{"compound": "triclinic Ag3AuSn2S4Te2", "space_group": "P1", "method": "DFT (r2SCAN)", "remark": "doubtful: it includes the strain energy of another functional's geometry", "energy of mixing from Ag2SnS2Te and Au2SnS2Te in the Cmc21 structure [meV/atom]": 8.968}
{"compound": "AgAuSnS2Te", "space_group": "Cc", "method": "PET-OMAD-S+D3(BJ) (machine-learned potential)", "remark": "doubtful: the cell and its end members may not have kept one structure", "energy of mixing from Ag2SnS2Te and Au2SnS2Te in the Cmc21 structure [meV/atom]": -8.738}
{"compound": "AgAu3Sn2S4Te2", "space_group": "P1", "method": "hybrid DFT (HSE06)", "remark": "doubtful: it includes the strain energy of another functional's geometry", "energy of mixing from Ag2SnS2Te and Au2SnS2Te in the Cmc21 structure [meV/atom]": 41.16}